When the Cs2 Pd1 Tl2(101) surface (space group I4/mmm) is calculated with r2SCAN+rVV10 (remark: perhaps lowered by a distortion), the surface energy γ is 0.26 J/m².